DFT results

Ta₄N₅ (I4/m, no. 87) | anisotropic Eliashberg theory in PBEsol | anisotropic Eliashberg T_c: 5.3 K
GaCa₂Si₃ (Imm2, no. 44) | anisotropic Eliashberg theory in PBEsol | anisotropic Eliashberg T_c: 1.9 K